DFT results

rhombohedral Zn3HgMgS5 [#160] was studied in GGA-PBE, where its formation energy per atom equals -0.76 eV atom⁻¹.
As measured, AlN (hexagonal, P63mc) has a formation enthalpy of -318 kJ/mol, or -1.648 eV/atom (298 K). Within rev-vdW-DF2, hexagonal AlN (aluminum nitride) [#194] is found to have a formation energy per atom of -1.00 eV atom⁻¹.